Crystal  Space group  Theory  Result
LaCuSiH  #129  DFT (r2SCAN)  density 5.86 g/cm³; energy above competing phases 17 meV/atom; cohesive energy 4.35 eV/atom; states at Fermi level 0.36 per eV per atom
PbHSI  #12  optB86b-vdW  density 5.92 g/cm³; energy above competing phases 11 meV/atom